Computed values

When Al5Ni4Pt (space group P4/mmm) is calculated with DFT-r2SCAN, the basal-plane resistivity due to electron-phonon scattering at 300 K is 10.01 uOhm cm, the phonon contribution to the c-axis resistivity at 300 K is 14.80 uOhm cm, the electron-phonon interaction constant lambda is 0.631 and the electronic MFP λe (T = 300 K) is 11.94 nm. We ran DFT-r2SCAN on InNi6Ti (space group P4/mmm) and found that its basal-plane resistivity due to electron-phonon scattering at 300 K is 16.57 uOhm cm, its phonon contribution to the c-axis resistivity at 300 K is 21.39 uOhm cm, its electron-phonon interaction constant lambda is 0.123 and its electronic MFP λe (T = 300 K) is 12.64 nm. We ran DFT-r2SCAN on ZrHf3CN2 (space group I4mm) (using the Hf3NbCN2 cell parameters) and found that its basal-plane resistivity due to electron-phonon scattering at 300 K is 37.44 uOhm cm, its phonon contribution to the c-axis resistivity at 300 K is 32.15 uOhm cm, its electron-phonon interaction constant lambda is 0.765 and its electronic MFP λe (T = 300 K) is 3.497 nm. We ran DFT-PBEsol on Nb4C2SiSn (space group P-6m2) (using the Hf4C2SiSn cell parameters) and found that its basal-plane resistivity due to electron-phonon scattering at 300 K is 23.39 uOhm cm, its phonon contribution to the c-axis resistivity at 300 K is 89.09 uOhm cm, its electron-phonon interaction constant lambda is 0.604 and its electronic MFP λe (T = 300 K) is 4.547 nm.